We ran r2SCAN meta-GGA on P on Si's site next to P on Si's site in HfSiO4 [I41/amd] (remark: some electrons of P_Si–P_Si(-4) may be the host's own; P_Si–P_Si(-4) may not be converged) and found that its metastable transition level above valence band (-3/-4) is 5.36 eV.
When Li migration by the vacancy mechanism in Li2SnSe3 [Cc] (charge: 1, path: the easiest that leads in all three directions) is calculated with r2SCAN+rVV10 on a learned potential's paths, the migration barrier in all three directions is 0.46 eV.
We ran r2SCAN with HSE06 band edges on a La atom occupying a Sr lattice site in CuFSSr [#129] (in the growth that favours it most) (remark: further charges may be stable) and found that its formation energy with Fermi level at valence band top (charge +1) is -0.50 eV.
We ran r2SCAN meta-GGA on As2CaGa2(10-11) surface [#166] (Ga termination above As, from the bulk band edges) and found that its ionization energy is 3.22 eV.